[rev-vdW-DF2] antiparallel-stacked bilayer HfSe2 (AbC CbA), under a vertical pressure of 4 GPa, sites lettered from the bottom, anions in capitals (remark: not checked against measurements; sensitive to the choice of valence shells): ΔE (ΔH) relative to AbC AcB stacking = 211.54 meV per unit cell, vdW gap d_vdW (atomic plane to atomic plane) = 3.223 Å
[LDA] antiparallel-stacked bilayer PtSe2 (AbC CbA), under a vertical pressure of 2 GPa, sites lettered from the bottom, anions in capitals (remark: not checked against measurements): ΔE (ΔH) relative to AbC AcB stacking = 281.94 meV per unit cell, vdW gap d_vdW (atomic plane to atomic plane) = 3.402 Å